Crystal  Space group  Case  Theory  Remark  EB(Ge 2p) − EB(Ge 2p, perfect crystal) [eV]
rutile GeO2  P42/mnm  Al on Ge's site next to a vacancy of O, charge +1, atom: Ge with 5 O at 1.77 to 1.88 Å, 2.1 Å from the defect  HSE06 ΔSCF on r²SCAN geometries  such values missed their lab check  0.71